Formula	Symmetry	Case	Method	Result
tetragonal CaIrNiP2(100) surface	#119	d_slab = 9.9 Å	TM	electronic DOS in a window of about ±0.2 eV centered on the Fermi energy 0.514 states/eV per atom
monoclinic W2Mo7Pt3	#6	neutral platinum antisite on the tungsten site (Pt(W)), 24 atoms per supercell	r²SCAN-L	electronic DOS in a window of about ±0.4 eV centered on the Fermi energy 0.784 states/eV per atom
Bi4Sb2SeTe8	-	germanium dopant on an antimony site (Ge(Sb)) in a sheet, substitution level 1/4	HSE06 hybrid DFT	electron work function 5.37 eV
TaNb2WS8	P-6m2	Se substituting for S (site 3 of 4), 1 in 32	rVV10	substitution energy E_sub 0.59 eV